PET-MAD-S 1.6 (machine-learned potential) run on ordered BaYAgS₂Te₀.₅Se₀.₅ [Amm2] (remark: doubtful: the cell and its end members may not have kept one structure) finished: energy of mixing from BaYAgS2Se and BaYAgS2Te in the Cmcm structure = 6.118 meV/atom